Computed values

Calculations on the gas-phase reaction CH2CCHNH2 → CHCCHNH2 + H with ωB97M-V//PBE0-D3(BJ) (remark: not checked against measurements) yield a ΔH_298K of reaction of 356.0 kJ/mol.
With r2SCAN+rVV10, we obtain for antipolar o-HfO2 (Pbca) with 3.12% of cation sites occupied by Al and 3.12% by P (cell and ions relaxed to zero stress, single Hf30AlPO64 SQS cell) an effective number of nearest neighbors of Al of 5.6, an average bond length of Al of 1.971 angstrom, an effective number of nearest neighbors of Hf of 6.7, an average bond length of Hf of 2.127 angstrom, an effective number of nearest neighbors of P of 3.9 and an average bond length of P of 1.560 angstrom.
With DD-PBE0 on HSE06 geometries, we obtain for a Hf–Mg defect pair (Hf_Zr–Mg_Zr) in monoclinic zirconia (charge -1, spin 1/2, about C1 symmetry, nucleus: Hf with 7 O at 2.05 to 2.23 Å, part of the defect, 2.23 Å from the atom with the most spin) (remark: this charge is never the stable one; the isotropic part lacks core polarization) a ¹⁷⁷Hf Fermi contact hyperfine interaction of -16.1 MHz and a ¹⁷⁷Hf anisotropic hyperfine parameter b (A∥ = a + 2b) of -0.69 MHz.
With LAK on r2SCAN geometries, we obtain for an O atom (bonded to 1 In and 3 Ga; to 1 In and 2 Ga without the defect; 3.26 Å from the defect) at interstitial H (charge +1; as a hydroxyl; nearest metals Ga at 2.3 Å, Ga at 2.7 Å, In at 2.7 Å, Ga at 2.8 Å and Ga at 2.9 Å) in amorphous In-Ga mixed oxide with a molar In-to-Ga ratio of 1:2 (remark: such values missed their lab check; a learned potential made the glass; includes a lasting rearrangement of the glass) an electric quadrupole coupling constant C_Q of the O-17 nucleus of 3.83 MHz.
With optB88-vdW//rev-vdW-DF2, we obtain for the reaction Ir(cod)(Cp)* + O* → Ir(cyclo[CCHCHCHCH])(cod)* + OH* on Ir(100) (cod: 1,5-cyclooctadiene) (remark: this method puts whole depositions too far uphill; an adsorbate's ring lies on the surface, and has nearly left its metal) a reaction energy for separately adsorbed reactants and products of -3.63 eV.
Calculations on the reaction BH2* → BH* + H* (decomposition of an adsorbed fragment; the group's H moves to a surface C atom that is bonded to its site) at the two atoms of one dimer (C-BH2 and bare C) on otherwise H-covered diamond(001)-2×1 (1.01 nm² cell) with r2SCAN+rVV10 (remark: the surface rearranged as it relaxed) yield a TS distance between the H and C atoms that become bonded of 1.52 angstrom, a TS bond length of the B–H bond that is cleaved of 1.28 angstrom and a minimum possible magnitude of the imaginary frequency at the saddle point of 1111 cm⁻¹.
Calculations on the adsorbed product of the step O-H* + Si2Cl6 → O-Si(SiCl3)Cl2* + HCl (SiCl3 = trichlorosilyl) on hydroxylated monoclinic HfO2 (001) facet with 7.6 μ-OH groups per nm² (coverage = 0.95/nm2) with r2SCAN on r2SCAN+rVV10 geometries (remark: the product may have lower forms) yield an adsorbate-induced vacuum level shift relative to the adsorbate-free surface of 0.79 eV.
With LAK on r2SCAN geometries, we obtain for an O atom (bonded to 1 In, 1 Ga and 2 Zn; 3.19 Å from the defect) at two interstitial H from a split H2 (charge 0; as one H on metal and a hydroxyl; the metals nearest to either H are In at 1.7 Å, Zn at 2.4 Å, Zn at 2.4 Å, In at 2.8 Å and Zn at 3.4 Å) in low-density amorphous InGaZnO4 (4.75 g/cm³) (remark: such values missed their lab check; a learned potential made the glass; the structure isn't a minimum in HSE06) an electric quadrupole coupling constant C_Q of the O-17 nucleus of -3.26 MHz.
With r2SCAN+rVV10 on r2SCAN geometries, we obtain for one impact of a neutral 75 eV Ar atom on pristine Mo(110) (incidence along the surface normal, lateral distance 0.87 Å to an Mo at the top and 0.84 Å to an Mo 2.1 Å below the top, slab temperature 0 K, at peak projectile force) (remark: not checked against measurements; one trajectory, not a mean) a P.E. w.r.t. the resting slab and a non-interacting projectile of 33.46 eV.
Calculations on the polar Pca2₁ phase of HfO2 with 6.25 cat.% Sc and H on 3.12% of anion sites (σ = 0, Hf30Sc2O62H2 SQS (one configuration), homogeneous P reversal through P4_2/nmc) with r2SCAN+rVV10 yield a cell volume per cation at the saddle point of 32.99 Å3 and a calculated electronic band gap (at the transition state) of 4.92 eV.
Calculations on a Zn atom (bonded to 4 O; 3.95 Å from the defect) at interstitial H (charge -1; as a hydroxyl; nearest metals Ga at 2.5 Å, Ga at 2.5 Å, Ga at 2.5 Å, Zn at 2.6 Å and Ga at 3.2 Å) in amorphous Ga-Zn mixed oxide with a molar Ga-to-Zn ratio of 5:1 with r²SCAN (remark: not checked against measurements; a learned potential made the glass; metals trap two of the electrons; without the cell's charged background, about 0.2 eV higher per unit of positive charge; with the core hole its sign may differ) yield a Zn 1s BE shift (initial state only) vs. mean Zn BE of the defect-free film of -0.51 eV and an initial-state Zn 1s core-level binding energy shift relative to the same atom in the defect-free structure of -0.01 eV.
Calculations on the gas-phase reaction between Nb(CH3)3Cl2 and SiF2 yielding the insertion product Nb(SiF2CH3)(CH3)2Cl2 with transition-state theory with Eckart tunneling on ωB97M-V//ωB97X-D3(BJ) (remark: this method missed its lab check on rates; overstated, as the saddle lies below the reactants; may be far slower at low pressure) yield a log10 of the per-collision reaction probability at 100 °C in the high-pressure limit of -3.5, a log10 of the per-collision reaction probability at 200 °C in the high-pressure limit of -3.6, a log10 of the per-collision reaction probability at 300 °C in the high-pressure limit of -3.7 and a log10 of the per-collision reaction probability at 400 °C in the high-pressure limit of -3.8.